Simulation summary

methylated amorphous SiO2 (a model of SiOCH), with 2.8 Si-CH3 and 1.4 OH per nm², carrying the product of O-H* + Ru(PhEt)(Et-chd) → O-Ru(PhEt)(Et-chd·H)*, reaction Ru(PhEt)(Et-chd·H)* + H2 → Ru(Et-chd·H)(H2)* + PhEt (with further changes of bonds), 1.45 nm² cell, gas at 10 Pa / transition-state theory on r²SCAN+rVV10 (remark: not checked against measurements; a lower path may exist; a structure isn't fully relaxed; an unconfirmed saddle; one patch of a glass that a learned potential made; other bonds change too; the saddle may be that of another motion; the slab may have a lower form; with estimated vibrations) / log10 of the net turnover frequency in s⁻¹ at 150 °C, neglecting competing reactions: -10.3 / log10 of the net turnover frequency in s⁻¹ at 250 °C, neglecting competing reactions: -7.8 / log10 of the net turnover frequency in s⁻¹ at 350 °C, neglecting competing reactions: -6.0 / log10 of the net turnover frequency in s⁻¹ at 450 °C, neglecting competing reactions: -4.8